Simulation summary

At the DFT-PBEsol level, the band of the Si-O stretch of OH bonded to Si (mixed with the motion of the slab's own bonds; the higher in wavenumber of 2 such; 2 modes per cell) at the reacting site before the step O-HfCl3* + glycol → O-HfCl2(OCH2CH2OH)* + HCl (earlier: HfCl4 binds at O-H and loses Cl as HCl) on α-cristobalite SiO2(101) with 4.9 single silanols per nm² (1.6 nm² cell) shows a mean internuclear distance r of the bonds taking part in the stretch of 1.624 Å.
According to rev-vdW-DF2, the band of the O-H stretch of weakly hydrogen-bonded OH bonded to Al (one mode per cell) at the reacting site after the step O-H* + HfCl4 → O-HfCl3* + HCl on amorphous Al2O3 slab bearing 7.2 OH per square nanometer of surface (computational cell 1.1 nm² in area) (remark: one small patch, and a learned potential made the glass; other bonds also changed, which the equation doesn't show; the product may have lower forms) has a mean internuclear distance r of the bonds taking part in the stretch of 0.971 Å.
At the DFT-PBEsol level, the band of the symmetric Si-C stretch of CH3 bonded to Si (one mode per cell) at the reacting site after the step O-H* + SiMe3(NMe2) → O-SiMe3* + HNMe2 on amorphous HfO2 with 6.7 OH per nm² (1.2 nm² cell) (remark: one small patch, and a learned potential made the glass; the product may have lower forms) shows a mean internuclear distance r of the bonds taking part in the stretch of 1.879 Å.
According to r2SCAN+rVV10, the band of the antisymmetric Mo-N stretch of NH2 bonded to two Mo (one mode per cell) at the reacting site before the step NH2* → NH* + H* (earlier: NH2 is adsorbed alone) on bare Mo(110) (1.1 nm² cell) has a mean internuclear distance r of the bonds taking part in the stretch of 2.173 Å and a longitudinal interatomic force constant (Cartesian IFC) of the bond of 7.3 eV/Å².
At the DFT-PBEsol level, the band of the symmetric N-H stretch of hydrogen-bonded NH2 bonded to Si (one mode per cell) at the reacting site after the step N-H* + HfCl4 → N-HfCl3* + HCl on β-Si3N4(10-10) functionalized with NH2 at 4.5/nm² and NH at 4.5/nm² (computational cell 1.3 nm² in area) (remark: the product may have lower forms) shows a mean internuclear distance r of the bonds taking part in the stretch of 1.028 Å.
At the DFT-PBEsol level, the band of the O-H stretch of OH bonded to two Ga (one mode per cell) at the reacting site after the step O-GaMe2* + H2O → O-GaMe(OH)* + CH4 (earlier: GaMe3 binds at O-H and loses Me as CH4) on amorphous InGaZnO4 slab bearing 6.9 OH per square nanometer of surface (computational cell 1.2 nm² in area) (remark: one small patch, and a learned potential made the glass; the product may have lower forms) shows a mean internuclear distance r of the bonds taking part in the stretch of 0.972 Å.
According to DFT-PBEsol, the band of the W-Cl stretch of Cl bonded to Ru and W (one mode per cell) at the reacting site after the step WCl4* → WCl3* + Cl* (earlier: WCl5 dissociates at its bond to Cl) on Ru(0001) (clean) (computational cell 1.0 nm² in area) (remark: the product may have lower forms) has a mean internuclear distance r of the bonds taking part in the stretch of 2.327 Å.
At the r2SCAN+rVV10 level, the band of the C-C stretch of CH3 bonded to C (mixed with the wag of CH2 bonded to C and Ru; rock of CH2 bonded to C and Ru; the higher in wavenumber of 2 such; one mode per cell) at the reacting site after the step Ru(dmbd)(CO)3 → Ru(dmbd)(CO)2* + CO* (dmbd = 2,3-dimethylbutadiene) on Al(111) (clean) (computational cell 1.1 nm² in area) (remark: the product may have lower forms) shows a mean internuclear distance r of the bonds taking part in the stretch of 1.497 Å, a longitudinal interatomic force constant (Cartesian IFC) of the bond of 20.5 eV/Å² and a relative weight of the specified vibration in the band of 32 %.
According to rev-vdW-DF2, the band of the symmetric C-H stretch of CH3 bonded to Ga (mixed with the symmetric C-H stretch of CH3 bonded to Si; 2 modes per cell) at the reacting site after the step Ga(CH3)3(g) → Ga(CH3)2* + CH3* (at two bonded surface atoms (bare Si and bare Si)) on otherwise hydrogen-terminated Si(110) surface (computational cell 1.3 nm² in area) (remark: the product may have lower forms) has a mean internuclear distance r of the bonds taking part in the stretch of 1.102 Å.
According to r2SCAN+rVV10, the band of the Si-Cl stretch of Cl bonded to Ir and Si (mixed with the symmetric Ir-Si stretch of SiH bonded to Cl and two Ir; the higher in wavenumber of 2 such; one mode per cell) at the reacting site before the step SiH2Cl* → SiH2* + Cl* (earlier: SiH2Cl2 dissociates at its bond to Cl) on bare Ir(111) (1.0 nm² cell) (remark: one H had left the Si atom beforehand, which the equation doesn't show) has a mean internuclear distance r of the bonds taking part in the stretch of 2.135 Å, a longitudinal interatomic force constant (Cartesian IFC) of the bond of 8.8 eV/Å² and a relative weight of the specified vibration in the band of 43 %.